Compound & System & Functional & Remark & ε(0/-2) − E$_{VBM}$, a-InGa$_3$Zn$_2$O$_8$ [eV] \\
\hline
O interstitial near the amorphous Al$_2$O$_3$/amorphous InGa$_3$Zn$_2$O$_8$ interface & 2.2 Å from interface 1 inside amorphous InGa$_3$Zn$_2$O$_8$, coordinated by 1 Al + 1 In + 1 Zn in the +2 charge state and by 2 Al + 1 Ga + 1 Zn in the -2 state & DFT-r2SCAN & one site in one model; the glass itself may hold the carrier; includes a wider rearrangement of the stack; the defect moves or rebonds away from this site; not converged with the cell's size; its depth differs with its charge; the same calculation in HSE06 missed its lab check & 0.97 \\